Computed values

Crystal  Symmetry  Method  Bulk modulus [GPa]
CrFeSi₂  Fm-3m, No. 225  PBEsol  213
TaCo₇  Fm-3m, No. 225  EAM (force field)  184
BaZrP₂  R-3m, No. 166  PET-MAD-S 1.6 (machine-learned potential)  73
Ta₄W₅  I4/mmm, No. 139  r2SCAN  263
ordered In₀.₅Al₀.₅P₀.₅As₀.₅  P3m1, No. 156  r2SCAN  71
Nb₂CrMn₃Co₆  C2/m, No. 12  PET-OMat-S (machine-learned potential)  178
SbInO₃  Cm, No. 8  MACE-MPA-0 (machine-learned potential)  63
IrMn  P4/mmm  PBEsol  266
TiNbCo5Pt  Pmm2  PET-OMat-S (machine-learned potential)  192
InRuGa  Cmcm  PET-OMat-S (machine-learned potential)  91
B6P3AsSb2  P3m1  PBEsol  136
MgGeSe₂  P4/mmm, No. 123  vdW-DF-cx  65